Within CCSD(T) with measured sublimation enthalpies and rev-vdW-DF2's formation energy of the solid, the reaction W(C6H6)2(g) + 5 SiH2Cl2(g) → WSi2(s) + 3 SiCl2(g) + 6 C2H2(g) + 3 H2(g) + 4 HCl(g) is found to have an enthalpy of reaction at 298 K of 16.53 eV.
Within PBEsol ΔSCF on r²SCAN+rVV10 geometries, a surface O atom (bonded to Ga, and to W of the adsorbate; 0.3 Å below the adsorbate-free surface's top heavy atom) beside the adsorbed product of the step O-H* + WF6 → O-WF5* + HF on hydroxylated β-Ga₂O₃(010) (5.8 terminal OH/nm², 5.8 bridging OH/nm²) (θ = 0.73 nm⁻²) (remark: its lab check passed, but had no case like this; the product may have lower forms) is found to have an O 1s binding energy (referenced to the vacuum level of the adsorbate-free surface, calibrated to one measured line) of 536.90 eV and an O 1s chemical shift referenced to the substrate's own O 1s line of 1.13 eV.
Within r²SCAN+rVV10, Ir₁ on the siloxane-bridged α-quartz SiO₂(0001) surface (remark: this method missed its lab check on barriers; it may desorb before it hops) is found to have an adatom migration barrier for hopping in the most favourable direction of 1.156 eV.
Within DFT-PBEsol, the band of the symmetric C-H stretch of CH3 bonded to Pt (2 modes per cell) at the reacting site after the step Pt(MeCp)Me3 → Pt(MeCp)Me2* + Me* on Ru(0001), with a quarter layer of O in hcp hollows (2×2) (1.0 nm² cell) (remark: the product may have lower forms) is found to have an average interatomic distance in the bonds that stretch of 1.105 Å.